First-principles data

zinc-blende indium(III) antimonide(1 1 0) surface, 7.0 Å film by MACE-MPA-0 (machine-learned potential) -> E<sub>surf</sub> 0.40 J/m²
Li2CdZnP2 in R3m, (11-20) surface, 8.4 Å film by DFT-PBEsol -> CBM depth below vacuum 3.20 eV